Computed values

Calculations on a missing F atom (v(F)) in Mg2(SeO3)F2 [Pnma] (at the defect's most favorable μ limit) with r2SCAN with HSE06 band edges (remark: further charges may be stable) yield an energy of formation for net charge +1 with the electron chemical potential at the VBM of -1.43 eV, an energy of formation for net charge 0 with the electron chemical potential at the VBM of 3.54 eV and an energy of formation for net charge -1 with the electron chemical potential at the VBM of 8.71 eV. With r2SCAN meta-GGA, we obtain for a vacancy–As defect pair (v(Cd)–As(Te)) in CdTe (remark: As_Te–v_Cd(+2) can rearrange into a lower defect; the host may rearrange around As_Te–v_Cd(-1); As_Te–v_Cd can rearrange into a lower defect) a trap level Et − Ev (+2/-1) of 0.34 eV. Calculations on a missing Y atom (v(Y)) in YScO3 [P63cm] (4b site (1/3, 2/3, 0.04)) with r2SCAN with HSE06 band edges yield a number of unpaired spins in charge state +3 of 0.00, a number of unpaired spins in charge state +2 of 1, a number of unpaired spins in charge state +1 of 0.00, a number of unpaired spins in charge state -2 of 1 and a number of unpaired spins in charge state -3 of 0.00. With r2SCAN with HSE06 band edges, we obtain for W on the C site (W(C)) in 3C-SiC (remark: further charges may be stable) a trap level Et − Ev (+2/+1) of 1.23 eV and a trap depth Ec − Et (+2/+1) of 1.00 eV. With HSE06 hybrid DFT, we obtain for Si on N's site in AlN [F-43m] (remark: further charges may be stable) an acceptor ionization energy (0/-1) of 3.07 eV and a trap depth Ec − Et (0/-1) of 1.49 eV. With r2SCAN meta-GGA, we obtain for a random alloy of Lu2RuTiO7 [Fd-3m] a mixing energy of 9.0 meV atom⁻¹, an alloy interaction parameter of 0.199 eV per shared site, a total spin moment per atom of 0.00 μB per atom, a volumetric mass density of 8.05 g/cm^3 and a V/V_Vegard − 1 of 0.1 %. With HSE06 hybrid DFT, we obtain for the (102) surface of Cu2C3N3H5I2 [P-1] (ending in H over CN, from the bulk band edges) a conduction band minimum below the vacuum level of 2.29 eV. With r2SCAN with HSE06 band edges, we obtain for N on the S site (N(S)) in marcasite FeS2 [Pnnm] a trap level Et − Ev (+1/0) of 0.65 eV, a donor ionization energy (+1/0) of 1.58 eV, an acceptor ionization energy (0/-1) of 1.05 eV and a trap depth Ec − Et (0/-1) of 1.19 eV. With HSE06 hybrid DFT, we obtain for Sr on La's site next to a vacancy of La in hexagonal La2O3 [P-3m1] (remark: the host may rearrange around Sr_La–v_La(0); the host may rearrange around v_La(0)) an Eb (Sr(La)^0 + v(La)^0 → (Sr(La)–v(La))^0, positive means attraction) of 1.20 eV. With r2SCAN+U, we obtain for a neutral missing P atom (Va(P)) in Ni(VO)2(PO4)2·4H2O [I4/m] (phosphorus chemical potential at its upper limit) an energy of formation of 8.41 eV. With r2SCAN meta-GGA, we obtain for the (100) surface of TaW [Fd-3m] (ending in TaW over TaW) a Ta surface-atom displacement along the outward normal, referenced to the slab center of -0.07 Å and a W surface-atom displacement along the outward normal, referenced to the slab center of -0.26 Å. Calculations on Mn on Ta's site in LaTa3O9 [Pnma] (site 4a at 0 0 0) with HSE06 hybrid DFT (remark: further charges may be stable) yield an acceptor ionization energy (0/-1) of 0.19 eV, a trap depth Ec − Et (0/-1) of 4.10 eV, a trap level Et − Ev (-1/-2) of 2.18 eV, a trap depth Ec − Et (-1/-2) of 2.11 eV, a trap level Et − Ev (-2/-3) of 3.33 eV and a trap depth Ec − Et (-2/-3) of 0.96 eV. With HSE06 hybrid DFT, we obtain for the (100) surface of Ag2Cr2O7 [P-1] (O-terminated, with O and O beneath, from the bulk band edges) an ionization energy of 7.76 eV. Calculations on the (111) surface of MgInCr4Se8 [F-43m] (Mg-terminated, with 3 Se beneath and, on the other side, Cr-terminated, with In beneath) with r2SCAN meta-GGA yield an average surface energy of 0.67 J/m^2 and a mean direction-averaged surface stress (tensile positive) of 0.8 N/m. With r2SCAN meta-GGA, we obtain for the (110) surface of ordered Cd0.25Zn0.75O [Pmn21] (CdO-terminated, with ZnO beneath, from the bulk band edges) a conduction band minimum below the vacuum level of 4.98 eV. With r2SCAN meta-GGA, we obtain for the (01-15) surface of LaInPO [R-3m] (ending in O over In) an E_surf of 0.62 J/m^2.